Calculations on Lu4Ir7Ge4Si2 (I4/mmm) with PBE yield a net magnetic moment of 0.00 μB per atom.

With r2SCAN+U, we obtain for FeAlTa2O8 (P2/m) a net magnetic moment of 0.00 μB per atom.

With r2SCANh, we obtain for NaLiGeF6 (P312) a net magnetic moment of 0.00 μB per atom.

With r2SCAN+rVV10, we obtain for MgZn3Te4 (Pmn21) a net magnetic moment of 0.00 μB per atom.

Calculations on NaZr4S8 (F-43m) with PBE yield a net magnetic moment of 0.00 μB per atom.

Calculations on phosphorus pentachloride (I4/m) with r2SCAN+D4 yield a net magnetic moment of 0.00 μB per atom.

With r²SCAN, we obtain for TiTcSi (P-62m) a net magnetic moment of 0.12 μB per atom.

With PBE, we obtain for Li2Cu2HfSe4 (P222) a net magnetic moment of 0.00 μB per atom.

Calculations on LiCa2Al (Fm-3m) with r²SCAN yield a net magnetic moment of 0.00 μB per atom.

With rev-vdW-DF2, we obtain for TaSeS (P63mc) a net magnetic moment of 0.00 μB per atom.

With r2SCAN+U, we obtain for CrTaV2O6 (R3) a net magnetic moment of 0.00 μB per atom.

With PBE, we obtain for BaCaTe4 (P4/nbm) a net magnetic moment of 0.00 μB per atom.